Compound & Symmetry & Theory & Remark & Result \\
\hline
cubic CuCr4VS8 & F-43m & r2SCAN & - & maximum magnetic moment on an individual atom 2.80 μ_B; net magnetization 0.66 T; energy of the lowest non-ferromagnetic order relative to the ferromagnetic state 25.7 meV per magnetic atom \\
Y2TiAl & Fm-3m & r2SCAN & - & maximum magnetic moment on an individual atom 1.99 μ_B; net magnetization 0.00 T; absolute value of the spin polarization at EF 0.00 %; energy of the lowest non-ferromagnetic order relative to the ferromagnetic state -47 meV per magnetic atom \\
triclinic BaSr5As3 & P1 & r2SCAN & - & maximum magnetic moment on an individual atom 0.20 μ_B; net magnetization 0.00 T; energy of the lowest non-ferromagnetic order relative to the ferromagnetic state -59 meV per magnetic atom \\
monoclinic CrSi2O5 & C2/m & r2SCAN+U+rVV10 & - & maximum magnetic moment on an individual atom 2.90 μ_B; net magnetization 0.00 T; energy of the lowest non-ferromagnetic order relative to the ferromagnetic state -165 meV per magnetic atom \\
triclinic Al2Ti3O5 & P-1 & r2SCAN+U & - & maximum magnetic moment on an individual atom 0.95 μ_B; net magnetization 0.00 T; absolute value of the spin polarization at EF 0.00 % \\
tetragonal KNiCoTe2 & I-4m2 & r2SCAN+rVV10 & - & maximum magnetic moment on an individual atom 1.87 μ_B; net magnetization 0.00 T; absolute value of the spin polarization at EF 0.00 %; energy of the lowest non-ferromagnetic order relative to the ferromagnetic state -12 meV per magnetic atom \\
Ti3Ag2Ge3 & Cmcm & r2SCAN & the magnetic order is undecided & maximum magnetic moment on an individual atom 0.17 μ_B; net magnetization 0.00 T; absolute value of the spin polarization at EF 4 %; energy of the lowest non-ferromagnetic order relative to the ferromagnetic state 0.0 meV per magnetic atom \\
Co2SnF6 & C2/c & r2SCAN+U+rVV10 & - & maximum magnetic moment on an individual atom 2.62 μ_B; net magnetization 0.00 T; energy of the lowest non-ferromagnetic order relative to the ferromagnetic state -11.2 meV per magnetic atom \\
MnInO2(BO3) & P3c1 & r2SCAN+U & the magnetic order is undecided & maximum magnetic moment on an individual atom 2.72 μ_B; net magnetization 0.44 T; energy of the lowest non-ferromagnetic order relative to the ferromagnetic state 0.0 meV per magnetic atom \\
orthorhombic FeNi5Ge3 & Pnma & r2SCAN & - & maximum magnetic moment on an individual atom 2.44 μ_B; net magnetization 0.00 T; absolute value of the spin polarization at EF 0.00 %; energy of the lowest non-ferromagnetic order relative to the ferromagnetic state -26.9 meV per magnetic atom \\
hexagonal TaMoMn3Si & P6_3mc & r2SCAN & the magnetic order is undecided & maximum magnetic moment on an individual atom 2.01 μ_B; net magnetization 0.00 T; absolute value of the spin polarization at EF 0.00 %; energy of the lowest non-ferromagnetic order relative to the ferromagnetic state -38 meV per magnetic atom \\
YFeRhGe2 & P4/nmm & r2SCAN & - & maximum magnetic moment on an individual atom 2.84 μ_B; net magnetization 0.37 T; absolute value of the spin polarization at EF 21 %; energy of the lowest non-ferromagnetic order relative to the ferromagnetic state 9 meV per magnetic atom \\
Mn3Cu & Pm-3m & r2SCAN & - & maximum magnetic moment on an individual atom 3.74 μ_B; net magnetization 0.00 T; absolute value of the spin polarization at EF 0.00 %; energy of the lowest non-ferromagnetic order relative to the ferromagnetic state -132 meV per magnetic atom \\
rhombohedral BaCuFeF6 & R-3m & r2SCAN+U & the magnetic order is undecided & maximum magnetic moment on an individual atom 4.06 μ_B; net magnetization 0.40 T; energy of the lowest non-ferromagnetic order relative to the ferromagnetic state 1 meV per magnetic atom \\
orthorhombic Ni2GeS4 & Pnma & r2SCAN+rVV10 & - & maximum magnetic moment on an individual atom 1.37 μ_B; net magnetization 0.00 T; energy of the lowest non-ferromagnetic order relative to the ferromagnetic state -68.2 meV per magnetic atom \\
Mn2Sb2O7 & Fd-3m & r2SCAN+U & - & maximum magnetic moment on an individual atom 4.31 μ_B; net magnetization 0.00 T; energy of the lowest non-ferromagnetic order relative to the ferromagnetic state -5 meV per magnetic atom \\